Formula; Space group; Case; Theory; Result; expt.
rhombohedral PbPtF6; R-3; -; r2SCAN+rVV10; "shear modulus G 31 GPa; elastic modulus (E) 79 GPa"; -
Ti4Co7Si4; P-43m; -; r²SCAN; "shear modulus G 110 GPa; elastic modulus (E) 281 GPa"; -
monoclinic SrLaZnTaO6; Pc; (010) surface plane; r²SCAN; valence band maximum below the vacuum level 6.5 eV; -
PbCdTeO6; P-31c; (0001) surface; r2SCAN+rVV10; specific surface energy 0.8 J m-2; -
tetragonal ZrMoSe; P4/nmm; -; r²SCAN; "density 7.33 g/cc; decomposition energy (negative if stable) 212 meV/atom; crystal binding energy relative to isolated atoms 5.44 eV atom⁻¹; electronic density of states at the Fermi level N(EF) 0.32 per eV per atom"; -
rhombohedral Ca7Mg10Al16Te40; R3; neutral Al vacancy; r²SCAN; total magnetic moment change ΔM upon vacancy formation 0.00 Bohr magnetons; -
monoclinic Zn8B12O25; Cm; -; HSE; theoretical minimum direct energy gap 3.93 eV; -
trigonal Bi10MnTe7; P-3m1; -; r2SCAN+U+rVV10; "exfoliation energy 27.4 meV Å⁻²; exfoliation energy excluding the vdW contribution 10.6 meV Å⁻²"; -
RuAl2; Fddd; (111) surface; r²SCAN; specific surface energy 2.2 J m-2; -
tetragonal Ta2RuAu; P4/mmm; -; r²SCAN; E_form -0.2 eV atom⁻¹; -
trigonal MgCd2O3; P-3m1; -; r²SCAN; "density 6.97 g/cc; decomposition energy (negative if stable) 52 meV/atom; crystal binding energy relative to isolated atoms 3.84 eV atom⁻¹"; -
PdS2; P-1; -; r2SCAN+rVV10; "density 4.81 g/cc; decomposition energy (negative if stable) 16 meV/atom; crystal binding energy relative to isolated atoms 3.86 eV atom⁻¹"; PdS2 (orthorhombic, Pbca): density 4.71 g/cm³
trigonal GdHf16V(CN2)9N18; P3; temperature: 1600; PET-OMat, by classical dynamics at 300 K; linear thermal expansivity at room temperature by molecular dynamics using a universal machine-learned force field 8.6 ppm/K; -
Mn2CoAu; P4/nmm; -; r²SCAN; bulk elastic modulus 131 GPa; -
rhombohedral Sc3Bi2Br2; R-3m; -; r2SCAN+D4; "interlayer sliding barrier 1.02 meV Å⁻²; energy barrier for interlayer sliding at the more resistant gap if two exist 1.02 meV Å⁻²"; -
IrSbI; P-3m1; -; r2SCAN+rVV10; "density 8.96 g/cc; decomposition energy (negative if stable) 138 meV/atom; crystal binding energy relative to isolated atoms 4.12 eV atom⁻¹"; -
Mg2Sn3Se7S; P213; -; r2SCAN+rVV10; "density 5.00 g/cc; decomposition energy (negative if stable) 51 meV/atom; crystal binding energy relative to isolated atoms 3.51 eV atom⁻¹"; -
hexagonal YPt4B; P6/mmm; -; r²SCAN; E_form -0.8 eV atom⁻¹; -
trigonal HfBe2C2; P-3m1; elements: metals; r²SCAN; lowest energy change on exchanging the positions of two dissimilar atoms 5.64 eV; -
monoclinic La2CuNbO6; P2_1/c; (101) surface plane; r²SCAN; specific surface energy 0.8 J m-2; -
tetragonal Ba2SeF2; I4/mmm; -; r2SCAN+rVV10; "shear modulus G 22 GPa; elastic modulus (E) 58 GPa"; -
tetragonal LiSr2Co8Al6Si2; P4/mmm; -; r²SCAN; "max. atomic moment 0.53 Bohr magnetons; volume magnetization μ0M 0.00 T; magnitude of the spin polarisation of the Fermi-level density of states 0.00 %; E(lowest non-FM order) − E(FM) -6 meV per magnetic atom"; -
rhombohedral Zr19N20; R3m; (10-14) surface plane; r²SCAN; specific surface energy 1.9 J m-2; -
RbMg6AlGe3O13(OH)F; P-1; -; HSE; theoretical minimum direct energy gap 5.10 eV; -